Q: What does GGA-PBE give for RhSi (P21/c) (remark: doubtful)?
A: The density of states within about 0.2 eV of the Fermi energy is 0.094 states/eV per atom.

Q: What does PBE+D4 give for a neutral Ga-on-Te antisite (next to 3 In) in ordered In0.5Ga0.5Te (P-6m2, hexagonal) (32-atom simulation cell) (remark: doubtful)?
A: The net magnetic moment of the simulation cell (spin only) is 0.335 μ_B and the max. atomic spin moment ms is 0.028 μ_B.

Q: What does GGA-PBEsol give for the (0 1 0) surface of BaZnF4 (barium zinc fluoride) (Cmc2_1, orthorhombic) (thickness t = 21.8 Å)?
A: The surface formation energy is 0.3 J m⁻².

Q: What does LDA give for the (010) surface of Ga2AlPAs2 (Imm2) (17.8 Å film)?
A: The E_vac − E_CBM is 4.4 eV.

Q: What does PBE+D3 give for a 2D slab of 4H-stannic sulfide (layer count 2)?
A: The E_vac − E_CBM is 5.2 eV.
Experimentally, SnS2 (P-3m1) has an electron affinity of 4.24 eV.

Q: What does MACE-MPA-0 (machine-learned potential) give for LuTiB4 (Immm)?
A: The volume per atom is 10 Å³/atom.

Q: What does GGA-PBEsol give for an In atom occupying a Mg lattice site (site 1 of 2) in ordered Mg0.8Cd0.2Ag (P4/mmm, tetragonal) (25% In-doped)?
A: The density of states within about 0.4 eV of the Fermi energy is 0.260 states/eV per atom.

Task: estimate the RPBE result for the (111) surface of Mn (Fm-3m) (6.1 Å film) (remark: doubtful).
Answer: density of states within about 0.2 eV of the Fermi energy 1.666 states/eV per atom

Task: estimate the HSE06@PBE result for a neutral Ge-on-Si antisite in ordered Sn0.25Ge0.25Si0.5O2 (Cmmm, orthorhombic) (24-atom simulation cell).
Answer: calculated largest gap near EF 3.941 eV and calculated energy gap between occupied and unoccupied states 3.941 eV

Q: What does PET-MAD-S 1.6 (machine-learned potential) give for TaWN2 (11-20) (P-6m2, hexagonal) (thickness t = 5.8 Å)?
A: The surface formation energy is 2.4 J m⁻².

Task: estimate the GGA-PBE result for a N atom occupying an O lattice site (next to 2 La, 2 Lu and 1 Y) in La2YLuO6 (Pm, monoclinic) (substituted fraction x = 1/24).
Answer: unit-cell parameter a 5.964 angstrom, length of lattice vector b 3.793 angstrom, c-axis lattice parameter 6.648 angstrom, average nearest-neighbor distance at the 5-coordinate dopant site 2.630 angstrom and relative variation of the volume per atom 0.264 %

Q: What does HSE give for NaLiNb2O6 (R3)?
A: The calculated band gap is 4.5 eV.

Task: estimate the GGA-PBEsol result for a neutral Ga-on-In antisite (site 2 of 2) in ordered InAl0.5Ga0.5O3 (R3, rhombohedral) (40 atoms per supercell, pure elements as reference).
Answer: defect formation energy -0.6 eV

Task: estimate the PBE0@PBE result for ordered Mg0.5Zn0.5O (11-20) (P3m1, trigonal) (thickness t = 8.2 Å).
Answer: calculated band gap 4.6 eV
In experiments on Mg0.5Zn0.5O (alloy), the band gap is 4.5 eV (film).

Q: What does GGA-PBE give for a Sn atom occupying a P lattice site (next to 2 Al and 2 In) in InGaAlP3 (Imm2, orthorhombic) (substituted fraction x = 1/15)?
A: The ΔE_sub is 2.4 eV.

Task: estimate the PBE+D3(BJ) result for CuSb2AlTe5 (P3m1, trigonal) (remark: doubtful: the average over energy may be far from the value at the Fermi level itself, and can even change the other way).
Answer: density of states within about 0.4 eV of the Fermi energy 0.266 states/eV per atom